compound	method	remark	result
P63/mmc Ti3Al(0001) on I4/mcm TlInSe2(110)	r2SCAN+rVV10	this method failed a lab check: work of separation	work of separation 1.66 J/m²
Ag(111)/Mo₅Si₃(101) stack	r2SCAN+rVV10	-	work of separation 2.43 J/m²; work of adhesion (at most twice the metal's surface energy) 2.43 J/m²; contact angle 16 degrees; spacing 2.03 Å
P-3m1 Ho2O2Se(0001) on P-3m1 Mg3Sb2(0001)	r2SCAN+rVV10	-	work of separation 1.16 J/m²; shortest distance across 1.97 Å; interface dipole -0.70 eV
GaP(110)/SrBi₂O₄(100) interface	r2SCAN+rVV10	-	work of separation 0.37 J/m²; shortest distance across 1.89 Å; interface dipole 1.38 eV
V₂AlC(0001)/Si₂CN₄(100) interface	r2SCAN+rVV10	this method failed a lab check: work of separation	work of separation 3.04 J/m²
Ba₂PCl(0001)/Li₂S(111) interface	r2SCAN+rVV10	-	work of separation 0.21 J/m²; shortest distance across 2.42 Å; interface dipole 0.23 eV
Te(101̄0)/SrBi₂O₄(100) interface	r2SCAN+rVV10	-	work of separation 0.34 J/m²; shortest distance across 3.33 Å; interface dipole 0.42 eV
CaSb₂O₆(101̄1)/TlI(010) interface	r2SCAN+rVV10	-	work of separation 0.43 J/m²; shortest distance across 2.69 Å; interface dipole 0.69 eV
SeO₂(100)/Si₂N₂O(010) interface	r2SCAN+rVV10	-	work of separation 1.34 J/m²; shortest distance across 1.66 Å; interface dipole 0.52 eV
ZrSi₂(001)/Tl₂BeF₄(001) interface	r2SCAN+rVV10	this method failed a lab check: work of separation	work of separation 0.89 J/m²
AlGeTe in bilayer form	r2SCAN+rVV10	this method failed a lab check: work of separation	work of separation 0.239 J/m²
NaTaCl₆ in bilayer form	r2SCAN+rVV10	-	work of separation 0.219 J/m²; shear stiffness 15.0 GPa/nm; gap between the layers' outermost nuclei 0.130 Å